## La4Rh4InGa (C2/m)
optPBE-vdW results
ΔEf: -0.77 eV/atom

## IrMo₄ (#87)
HSE06 results
ΔEf: 0.08 eV/atom

## Ba5Sn (P4/mmm)
TPSS results
remark: doubtful: it includes the strain energy of another functional's geometry
ΔEf: -0.22 eV/atom

## YGa4 (P21/m)
LDA results
remark: doubtful: it includes the strain energy of another functional's geometry
ΔEf: -0.47 eV/atom